| Crystal | Space group | System | Functional | Remark | Result | expt. |
|---|---|---|---|---|---|---|
| W<sub>3</sub>Ti | R-3m | - | MACE-MPA-0 (machine-learned potential) | - | enthalpy of formation -0.1 eV atom⁻¹ | - |
| rock-salt BaO | - | - | GW (G0W0 from PBE) | - | theoretical energy gap 3.4 eV | band gap = 4.0 eV (rocksalt) |
| GaIn<sub>2</sub>Li<sub>4</sub>As | R-3m | - | AM05 | - | volume 17 A^3/atom | - |
| ordered Ge<sub>0.125</sub>Si<sub>0.875</sub> | P-4m2 | -1% biaxial strain in the (001) plane | revPBE | without LO-TO splitting | top zone-centre optical mode 496 cm⁻¹ | - |
| ordered Si<sub>0.5</sub>Ge<sub>2.5</sub>P<sub>4</sub> | Pm | at 1.5 GPa | r2SCAN | - | d<sub>max</sub> from Ge to its first coordination shell 2.355 Å; relative volume change -2.319 % | - |
| CdGeCl<sub>6</sub> | - | sheet | HSE06+D3(BJ) | - | theoretical energy gap 3.9 eV | - |
| TiO2-II | Pbcn | +2% uniaxial strain along [010] | PBEsol | - | theoretical lowest direct bandgap 2.627 eV | unstrained TiO2 (anatase, I41/amd): smallest direct gap = 3.5 eV |
| AlIn<sub>2</sub>As<sub>3</sub> | P3m1 | - | PET-OMat-S (machine-learned potential) | - | enthalpy of formation -0.3 eV atom⁻¹ | - |
| ordered Ge<sub>0.75</sub>Si<sub>0.25</sub>O<sub>2</sub> | Imm2 | - | PBE | - | enthalpy of formation -1.8 eV atom⁻¹ | - |
| Ag<sub>3</sub>LiCl<sub>4</sub> | C2/m | +3% biaxial strain in the (001) plane, other dimensions held | PBE | - | ΔE vs. the undeformed cell 6.653 meV per atom; average in-plane normal stress (+ tensile, − compressive) 2.012 GPa | - |
| Fe2GeSi | P-6m2 | - | PBEsol | - | volume 13 A^3/atom | - |
| ordered Sn<sub>0.25</sub>Si<sub>0.75</sub>O<sub>2</sub> | C2 | at 3 GPa | LDA | - | theoretical lowest direct bandgap 3.286 eV | - |
| C15 LaMg<sub>2</sub> | Fd-3m | - | AM05 | - | enthalpy of formation -0.1 eV atom⁻¹ | - |
| VMg<sub>2</sub>F<sub>8</sub> | I-42m | - | PBE+U | - | volume 11 A^3/atom | - |
| Pb2FeNbO6 | P4/mmm | - | WC | - | mean density of states in a window of roughly ±0.2 eV centred on E<sub>F</sub> 0.240 states/eV per atom; spin polarization near the Fermi level -47.08 %; largest on-site spin moment 3.585 μ_B | PbFe0.5Nb0.5O3 (alloy, rhombohedral perovskite, R3): ordered moment = 2.55 μB (polycrystal, for Fe, 4.2 K, neutron diffraction) |
| MgSiO<sub>3</sub> perovskite | - | - | PBE | - | total energy with respect to the Pbcn structure 207.5 meV per atom | - |
| YSc2AlN4 | I4/mmm | - | PET-MAD-S 1.6 (machine-learned potential) | without LO-TO splitting | top zone-centre optical mode 549 cm⁻¹ | - |
| ordered Ga<sub>0.5</sub>Al<sub>0.5</sub>Sb | R3m | - | LDA | - | G<sub>VRH</sub> 33.22 GPa; Young's modulus (Voigt–Reuss–Hill average) 83.25 GPa; C<sub>11</sub> 105.9 GPa; C<sub>12</sub> 34.14 GPa; C<sub>13</sub> 28.28 GPa | - |
| HfTiO4 | Pc | - | PBEsol | - | mass per unit volume 7.629 g/cm^3; mean nearest-neighbour (NN) spacing 1.917 Å; a 4.840 Å; b lattice parameter 5.269 Å; cell parameter along the c axis 4.976 Å; conventional unit-cell parameter β 95.17 deg | HfTiO4 (Pbcn): density = 7.21 g/cm³ |
| Ga<sub>3</sub>InSe<sub>3</sub>S | P3m1 | at 6 GPa | rev-vdW-DF2 | - | volume 22 A^3/atom | - |
| GaInLi<sub>2</sub>O<sub>4</sub> | P2/m | - | PW91 | doubtful | directionally averaged hole effective mass (harmonic mean) 1.265 m0 | - |
| Pb<sub>3</sub>La<sub>5</sub> | P6<sub>3</sub>/mcm | - | PBE | without LO-TO splitting | top zone-centre optical mode 117 cm⁻¹ | - |
| NbTiSi<sub>2</sub> | Immm | -1.2% uniaxial strain along [010] | r2SCAN | - | mean density of states in a window of roughly ±0.2 eV centred on E<sub>F</sub> 0.458 states/eV per atom; average v<sub>F</sub> 5.610 10⁵ m/s | - |
| Zr<sub>2</sub>SrBaO<sub>6</sub> | Amm2 | -0.5% uniaxial strain along [001] | HSE06@PBE | - | theoretical energy gap 5.2 eV | - |